Simulation summary

SiO2/Si(110) stack, O atom (bonded to 2 Si at 1.61 to 1.62 Å with an angle of 126°; 2.0 Å from the defect's centre; 5.3 Å into the amorphous SiO2 from the interface) at a Si dangling bond (backed by three O) with added F (charge 0; 4.6 Å into the amorphous SiO2 from the interface) in a stack / HSE06 ΔSCF (remark: atoms' shifts narrowly missed their lab check; one small model of the interface) / O 1s core-level shift with respect to the mean binding energy in the interior of a-SiO2 without the defect: 0.13 eV